Simulation summary

Task: estimate the LAK on r2SCAN geometries result for an In atom (neighbours O at 2.05, 2.09 and 2.09 Å; H at 1.85 and 2.01 Å; nearest metal In at 3.36 Å; 1.66 Å from the defect) at an O vacancy holding two H (charge 0; as two H on metals; the missing O was bonded to 3 In; nearest metals In at 1.7 Å, In at 2.3 Å, In at 2.3 Å, In at 3.1 Å and In at 3.6 Å) in amorphous In-Ga-Zn oxide (In:Ga:Zn = 10:1:1) (remark: such values missed their lab check, which had only other elements; a learned potential made the glass; the sign means little, as η is near 1).
Answer: quadrupole coupling constant C_Q of ¹¹⁵In -122 MHz and EFG asymmetry parameter η 0.88

Task: estimate the r2SCAN + spin-orbit coupling result for orthorhombic RuSb in #62 (remark: not checked against measurements).
Answer: areal ballistic conductance for transport normal to the (001) plane 0.523 ×10¹⁵ S/m², areal ballistic conductance for transport normal to the (100) plane 0.521 ×10¹⁵ S/m², areal ballistic conductance for transport normal to the (010) plane 0.679 ×10¹⁵ S/m², areal ballistic conductance for transport normal to the (110) plane 0.666 ×10¹⁵ S/m², areal ballistic conductance for transport normal to the (101) plane 0.499 ×10¹⁵ S/m² and areal ballistic conductance for transport normal to the (011) plane 0.682 ×10¹⁵ S/m²

Task: estimate the ωB97M-V/C-PCM//B3LYP-D4 with no outer waters result for the formation of [TeOF₃(OH)₂]⁻ and H₂O from [TeOF₂(OH)₃]⁻ and HF in aqueous media (remark: not checked against measurements, and ωB97M-V/SMD's mean absolute error on binding constants is 8.1 log units).
Answer: log K at 25 °C 4.2

Task: estimate the LC-ωPBE-D3(BJ)/SMD//B3LYP-D4 result for the aqueous cleavage of the Si-Si bond of SiH(NH2)2-SiH3 (a cluster model of silicon-rich nitride) by HF2⁻ (1 M etchant, 3 more waters treated explicitly, associative channel) (remark: this method missed its lab check; in ωB97M-V/SMD it lies below a neighboring minimum, so is no barrier from that side).
Answer: Gibbs free energy of the first transition state (Si-F bond formation) relative to the separated reactants at 25 °C 32.5 kJ/mol

Task: estimate the r2SCAN + one-dimensional multiphonon theory with HSE06 coupling result for substitutional cobalt on the silicon site in zinc-blende Si₀.₅Ge₀.₅ in #216 (atomically ordered alloy, net magnetization 1 μB/cell (q = 0), 2 μB/cell (q = -1)) (remark: may be a broken-symmetry spin state; from an extrapolated curve; other routes probably dominate; such values missed their lab check badly, and real capture can be far faster).
Answer: direct nonradiative multiphonon electron capture cross section at T = 300 K, initial charge state 0 5.3e-24 cm²

Task: estimate the r2SCAN+rVV10 result for perovskite BaTiO3 with 1 Si for Ti in 8 formula units (stress-free, space group Cm, pseudocubic axes a ≤ b ≤ c) (remark: not checked against measurements; functionals give different space groups; the cell is polar, so this may be a frozen ferroelectric's response; includes local shifts around the defects).
Answer: P_ion (formal charges) 27.4 μC cm⁻²

Task: estimate the optB88-vdW//rev-vdW-DF2 result for Al(CH3CH(CH2)CH3)2(CH2CHCH2) adsorbed on Al/Co-terminated CoAl(110) (remark: the same calculation in rev-vdW-DF2 missed its lab check on binding energies; a bond is so stretched that an adsorbate may be little more than its pieces; the program warned about an electronic state; some starts fell apart, so it may be short-lived).
Answer: free energy of adsorption with harmonic vibrational contributions at 200 °C and 10 Pa -1.59 eV, free energy of adsorption with harmonic vibrational contributions at 300 °C and 10 Pa -1.28 eV and free energy of adsorption with harmonic vibrational contributions at 400 °C and 10 Pa -0.97 eV

Task: estimate the PBEsol on rescaled r2SCAN geometries result for an added fluorine atom in amorphous Ru₅₀Ta₅₀ (before zero-point correction, for one supercell, atom in its lowest-energy position 2.09 Å, 2.20 Å, 2.30 Å and 2.42 Å from four nearby Ta atoms) (remark: not checked against measurements; a learned potential made the glass).
Answer: solution energy E_sol at the lowest-energy site (per atom, referenced to F₂ gas) -2.27 eV

Task: estimate the RPBE//r2SCAN+rVV10 result for the reaction Zr* + F* + Hacac(g) → Zr(acac)* + HF(g) at a top Zr atom (originally bonded to 6 F) on β-ZrF₄ (100) surface (1.54 nm² surface cell) (remark: not checked against measurements).
Answer: ΔE of ligand uptake 0.03 eV

Task: estimate the r2SCAN-D4//ωB97X-D3(BJ) result for the unimolecular decomposition of ZrOI(g) to ZrI(g) and O(g) (remark: not checked against measurements; a ground state's spin is unsure).
Answer: bond strength (BDE, 0 K) 7.82 eV

Task: estimate the r2SCAN-D4/SMD//B3LYP-D4 result for the In-P bond-breaking step in wet etching of InP (modeled by the In(OH)₂(H₂O)-PH₂ cluster) by liquid water (hydrolyzed in pure water, 2 more waters included explicitly) (remark: this method missed its lab check; the metal has fewer neighbors than in many solids, so may react far more easily than its film; the metal may hold too few waters; ωB97M-V's barriers on metals are below measured ones).
Answer: overall free-energy barrier ΔG‡ (25 °C, largest climb from the reactants or any earlier minimum) 79.4 kJ/mol and log10 of the Eyring rate constant per bond (s⁻¹) in pure water at 25 °C -1.1

Q: What does rev-vdW-DF2 give for the reaction cyclo[CH(SiH₃)CHCHCHCH]* → (Cp)* + SiH₃* on Co/Si-terminated CoSi(100) (remark: it probably has a faster way to split)?
A: The breaking Si-C bond distance at the TS is 2.51 Å, the rigid-slab imaginary frequency at the first-order saddle point, given as a positive number is 200 cm⁻¹, the q_Bader(ads) at the TS is -0.38 e and the ΔZPE‡ (forward) is -0.03 eV.

Q: What does ωB97M-V//PBE0-D3(BJ) give for the gas-phase reaction [CoCl2]2 → 2 CoCl2 (remark: not checked against measurements; spin-contaminated; a ground state's spin is unsure)?
A: The ΔH_diss(298 K) is 121.9 kJ/mol, the reaction Gibbs free energy at 298 K and 1 bar is 80 kJ/mol, the reaction Gibbs free energy at 500 K and 1 bar is 48 kJ/mol and the reaction Gibbs free energy at 700 K and 1 bar is 16 kJ/mol.

Task: estimate the r²SCAN result for an In atom (bonded to 6 O; 3.69 Å from the defect) at interstitial H (charge -1; as H on metal; nearest metals In at 2.0 Å, In at 2.0 Å, In at 2.7 Å, In at 3.1 Å and In at 3.2 Å) in amorphous In-Zn oxide (In:Zn = 5:1) (remark: such values missed their lab check, which had only other elements; a learned potential made the glass; usually not the lowest form at this charge; includes a lasting rearrangement of the glass; the sign means little, as η is near 1).
Answer: quadrupole coupling constant C_Q of ¹¹⁵In -120 MHz and EFG asymmetry parameter η 0.93

Q: What does r²SCAN give for zinc blende Ga0.75Sc0.25N with Lu on 12.5% of the cation sites (stress-free, one quasi-random Ga30Sc12Lu6N48 cell) (remark: not checked against measurements)?
A: The lattice parameter a is 4.668 Å.

Q: What does r2SCAN on HSE06 geometries give for substitutional yttrium on the indium site in bixbyite In₂O₃ (charge +1, spin 1/2, on the In site with 6 O at a mean 2.19 Å, about C2 symmetry, nucleus: In with 6 O at 2.16 to 2.24 Å, 2.24 Å from the atom with the most spin, mean of 2 alike)?
A: The NQCC of ¹¹⁵In is 143 MHz and the Voronoi spin population of the atom is -0.004 electrons.

Q: What does PBEsol on HSE06 geometries give for the arsenic–vacancy complex (As_{Si}–V_{Si}) in 4H-SiC (4H polytype, charge -2, spin 1/2, on the quasi-cubic site of Si and the quasi-cubic site of Si, about C1 symmetry, nucleus: Si with 4 C at 1.83 to 1.90 Å, 1.83 Å from the atom with the most spin)?
A: The Voronoi spin population of the atom is 0.010 electrons.

Q: What does DD-RSH-CAM give for a nickel interstitial defect in hexagonal La₂O₃ in #164 (remark: a lower state may be missing; a charge may not be stable; a further charge may be stable; this method missed its lab check)?
A: The lowest stable defect charge state is -2 e.

Task: estimate the RPBE on rescaled r2SCAN geometries result for a carbon interstitial defect in tetragonal Ti₂N in #136 (ground-state site, C source: CH₄, by-product: H₂) (remark: not checked against measurements; the lowest interstitial has a host atom off its site, which may take a high barrier to reach; in the undisturbed crystal it would dissolve less, bind to vacancies much more strongly and perhaps move faster).
Answer: energy of solution ΔE_sol (ZPE not included) 1.04 eV and solution energy including r2SCAN zero-point energy 0.50 eV

Q: What does r²SCAN give for C on Si's site next to Ge on Si's site in alpha-quartz SiO2 in P3221 (charge 0, C1 symmetry, local vibrational mode: the 5th highest of 5, in a phonon gap) (remark: may lie within the host's longitudinal optical band)?
A: The mode kinetic energy fraction on O at 1.38 Å from the defect's C is 0.25, the mode kinetic energy fraction on O at 1.39 Å from the defect's C is 0.21, the mode kinetic energy fraction on the larger contributor of 2 nearby Si atoms is 0.16, the proportion of the vibrational mode's kinetic energy localised on the carbon of the defect is 0.14, the normalised kinetic energy distribution (KED) weight of the Si atom contributing less to the mode out of 2 nearby is 0.11 and the proportion of the vibrational mode's kinetic energy carried by an O neighbour 1.40 Å away from the C of the defect (greater share of 2 such neighbours) is 0.05.

Q: What does r2SCAN + spin-orbit coupling + Boltzmann transport with a constant mean free path give for cubic PbLi₃ in #225 (cell and coordinates from the r²SCAN meta-GGA) (remark: not checked against measurements)?
A: The three-axis average of the transverse orbital MR at a field-mean free path product of 100 T nm is 0.41 %, the three-axis average of the transverse orbital MR at a field-mean free path product of 1000 T nm is 20 %, the longitudinal Lorentz-force magnetoresistance Δρ/ρ0 (three-axis mean, B × mean free path = 100 T nm) is 0.37 % and the longitudinal Lorentz-force magnetoresistance Δρ/ρ0 (three-axis mean, B × mean free path = 1000 T nm) is 13 %.

Task: estimate the PBEsol result for a 6-atom Ru cluster on bare TiN(100) (unreacted with the surface) (remark: the same calculation in r2SCAN+rVV10 missed its lab check).
Answer: energy of the heaped or upright form less the flat-lying form -0.05 eV

Task: estimate the ωB97M-V//r2SCAN+rVV10 result for the reaction [C4H7O2]* + MoO2Cl2 → Cl* + [C4H7O2]MoO2Cl at a full inhibitor layer of butanoic acid (bound by nPrCOOH + NH2* → C4H7O2* + NH3; 4.3 per nm²), less one molecule per cell, on amorphous Si3N4 with 4.3 NH2 and 4.3 NH per nm² (1.16 nm² cell) (remark: not checked against measurements; its edge-sharing tetrahedra may be unusually reactive; one patch of a glass that a learned potential made; the slab has a lower form).
Answer: reaction energy from the separated reactants to the adsorbed products -0.10 eV and energy of the separated products relative to the separated reactants 0.75 eV

Task: estimate the RPBE on rescaled r2SCAN geometries result for a suspended (111)-oriented film, 1.07 nm in thickness, of cubic AlNi in #221 (13 atomic layers thick, Al-terminated top and bottom, top side covered with 7.1 ordered H adatoms per nm², current in the [101̄] direction at 300 K) (remark: not checked against measurements).
Answer: ballistic electrical conductance per unit transverse length 10.8 G₀/nm, ballistic conductance per unit cross-sectional area 0.763 ×10¹⁵ S/m², bulk-normalized ballistic conductance per area 0.765, bulk-normalized conductivity (CRTA, same τ as bulk) 0.587 and ballistic conductance ratio G/G_clean (same crystallographic direction) 1.09